Ga4As3Bi [P-43m] / r²SCAN / V/N: 24.9 Å³ per atom
trigonal Ga8Se5S3 [P3m1, No. 156], at 2 GPa / r2SCAN+D3(BJ) / V/N: 22.2 Å³ per atom
trigonal Hg2BeTe3 [P-3m1, No. 164] / HISS / V/N: 24.8 Å³ per atom
NaIn3P2Te2 [P-4m2] / GGA-PBEsol / V/N: 30.8 Å³ per atom
orthorhombic TiMoGe4 [F222, No. 22] / GGA-PBEsol / V/N: 15.2 Å³ per atom
orthorhombic Cu2GaAlSe4 [Ama2, No. 40] / GGA-PBEsol / V/N: 21.5 Å³ per atom
Li2ZnSiTe4 [P1] / GGA-PBEsol / V/N: 28.0 Å³ per atom
orthorhombic Fe14CoGa [Cmmm, No. 65] / GGA-PBEsol / V/N: 11.1 Å³ per atom
monoclinic CuSn2Sb3 [Cc, No. 9] / GGA-PBEsol / V/N: 31.2 Å³ per atom
Ta2VPd9 [P4/mmm] / r²SCAN / V/N: 15.2 Å³ per atom
orthorhombic BaZnInGa2 [Imm2, No. 44] / HSE12s / V/N: 24.3 Å³ per atom
triclinic AgAu5In4Sb4 [P-1, No. 2], at 1.5 GPa / BEEF-vdW / V/N: 25.4 Å³ per atom